First-principles data

| crystal | space group | case | theory | result |
|---|---|---|---|---|
| MgBeSe$_{2}$ | P-4m2 | - | r2SCAN | cell volume per atom 21.5 Å^3/atom |
| In3AlN4 | P-43m | +2% biaxial strain in the (001) plane | HSE06 | calculated lowest direct bandgap 1.412 eV |